Calculated properties

Task: estimate the RPBE on r2SCAN+rVV10 geometries result for (111)-oriented polar orthorhombic Hf0.5Zr0.5O2 (space group Pca2_1) between short-circuited (0001)-oriented ruthenium electrodes (6 cation planes thick, ordered alloy, hcp Ru strained to fit the film, abrupt single-domain model, polarization counted from cubic fluorite, with Al in place of the metal of the electrode's first plane at its top interface, polarized away from the top interface) (remark: not checked against measurements).
Answer: out-of-plane electric field E_film (negative if opposed to the polarization P) 5.4 MV/cm